Computed values

Calculations on Y on W's site at the ⟨100⟩ edge dislocation in W in Im-3m (Burgers vector ⟨100⟩, line along ⟨011⟩, glide plane (011), one defect per 8.9 Å of line) with r²SCAN on PBEsol geometries (remark: this method missed its lab check) yield an E_b to the dislocation, positive if attractive of 3.20 eV. With dielectric-dependent r²SCAN hybrid on r²SCAN geometries, we obtain for interstitial Pd at the perfect 60° dislocation in Si in Fd-3m (Burgers vector 1/2⟨110⟩, line along ⟨110⟩, glide plane (111), core structure: glide set, with a 5/7 ring and its core atoms paired along the line, one defect per 15.4 Å of line) (remark: the same calculation in r2SCAN missed its lab check) a defect–dislocation binding energy for q = 0, positive for attraction of 0.99 eV. Calculations on the In vacancy at the In core of the 60° perfect dislocation in InP in F4̄3m (Burgers vector 1/2⟨110⟩, line along ⟨110⟩, glide plane (111), core structure: glide set, with a 5/7 ring and a single period, one defect per 16.7 Å of line) with HSE06 on r²SCAN geometries (remark: the same calculation in r2SCAN missed its lab check in Si; includes the potential of a charged line, which depends on the cell; a neighbour fills the vacancy at the core or in the bulk) yield a dislocation binding energy for a Fermi level 0.24 eV above the valence band maximum, positive if attractive of 1.58 eV and a dislocation binding energy for a Fermi level 1.2 eV above the valence band maximum, positive if attractive of 2.54 eV. With RPBE on PBEsol geometries, we obtain for Os_Mo at the 71° mixed 1/2⟨111⟩ dislocation in Mo in Im3̄m (dislocation with b = 1/2⟨111⟩ lying along ⟨111⟩ in the (110) slip plane, defect–image distance 8.1 Å along the line) (remark: the same calculation in r2SCAN missed its lab check in other metals) an E_b to the dislocation, positive if attractive of 0.60 eV. Calculations on substitutional N on the Si site at the C core of the Lomer edge dislocation in SiC in F4̄3m (Burgers vector 1/2⟨110⟩, line along ⟨110⟩, glide plane (001), core structure: 5/7 ring, one defect per 12.3 Å of line) with HSE06 on r²SCAN geometries (remark: the same calculation in r2SCAN missed its lab check in Si; the crystal between the cell's cores is strongly sheared) yield a dislocation binding energy for a Fermi level 0.34 eV above the valence band maximum, positive if attractive of 2.51 eV and a dislocation binding energy for a Fermi level 2.18 eV above the valence band maximum, positive if attractive of 2.62 eV. With HSE06 on r²SCAN geometries, we obtain for interstitial Na at the ⟨a+c⟩ mixed TD in AlN in P6₃mc (1/3⟨11-23⟩(11̄00) slip system, dislocation line along [0001], lowest-energy core configuration found, 1 defect per 10.0 Å of dislocation length) (remark: the same calculation in r2SCAN missed its lab check in Si; the core shifts or is rebuilt, so it depends on the defects' spacing; may not be converged with the cell's size) a defect–dislocation binding energy for q = +1, positive for attraction of 3.77 eV and a defect–dislocation binding energy for q = -1, positive for attraction of 8.24 eV. With HSE06 on r²SCAN geometries, we obtain for interstitial F at the threading edge (a-type) dislocation in GaN in P63mc (Burgers vector 1/3⟨11-20⟩, line along [0001], glide plane (1-100), core structure: 8 ring, one defect per 10.4 Å of line) (remark: the same calculation in r2SCAN missed its lab check in Si; the clean core has a lower form, which was corrected for; the core shifts or is rebuilt, so it depends on the defects' spacing) a defect–dislocation binding energy for q = -1, positive for attraction of 3.92 eV. With HSE06 on r²SCAN geometries, we obtain for Bi on Ge's site at the Lomer edge dislocation in Ge in Fd-3m (Burgers vector 1/2⟨110⟩, line along ⟨110⟩, glide plane (001), core structure: 5/7 ring, one defect per 16.1 Å of line) (remark: the same calculation in r2SCAN missed its lab check in Si; an electronic state is unsure; the crystal between the cell's cores is strongly sheared) a defect–dislocation binding energy for q = +1, positive for attraction of 0.70 eV. Calculations on substitutional Ge on the Al site at the Al-core 90° Shockley partial in AlSb in F4̄3m (Burgers vector 1/6⟨112⟩, line along ⟨110⟩, glide plane (111), core structure: glide set, with the double-period reconstruction, one defect per 17.5 Å of line) with dielectric-dependent r²SCAN hybrid on r²SCAN geometries (remark: the same calculation in r2SCAN missed its lab check in Si; includes the potential of a charged line, which depends on the cell) yield a defect–dislocation binding energy for q = +1, positive for attraction of 1.05 eV.